- β-Ga<sub>2</sub>O<sub>3</sub>(100) surface: the study of adsorption in HSE06 (starting from r2SCAN's structures) adsorption energy of OH by HSE06 2.49 eV
- hexagonal Ta<sub>7</sub>BiO<sub>19</sub>(0001) surface (P-6c2, hexagonal): the study of adsorption in HSE06 (starting from r2SCAN's structures) adsorption energy of OH by HSE06 0.88 eV
- orthorhombic CaGe<sub>2</sub>O<sub>5</sub>(201) surface (Pbam, orthorhombic), slab: large: the study of adsorption in HSE06 (starting from r2SCAN's structures) adsorption energy of OH by HSE06 1.62 eV
- kusachiite (CuBi<sub>2</sub>O<sub>4</sub>), (001) slab, slab: large: the study of adsorption in HSE06 (starting from r2SCAN's structures) adsorption energy of OH by HSE06 1.50 eV
- rhombohedral HfMgO<sub>3</sub>(0001) surface (R-3, rhombohedral), slab: large: the study of adsorption in HSE06 (starting from r2SCAN's structures) adsorption energy of OH by HSE06 2.18 eV
- rhombohedral Ta<sub>4</sub>Ni<sub>5</sub>O<sub>15</sub>(0001) surface (R-3, rhombohedral), slab: large: the study of adsorption in HSE06 (starting from r2SCAN's structures) adsorption energy of OH by HSE06 1.36 eV
- monoclinic V<sub>2</sub>ScAgO<sub>7</sub>(100) surface (P2<sub>1</sub>/c, monoclinic), slab: large: the study of adsorption in HSE06 (starting from r2SCAN's structures) adsorption energy of OH by HSE06 1.92 eV
- Tm<sub>2</sub>Ca<sub>3</sub>Ge<sub>3</sub>O<sub>12</sub> garnet(110) surface: the study of adsorption in HSE06 (starting from r2SCAN's structures) adsorption energy of OH by HSE06 0.37 eV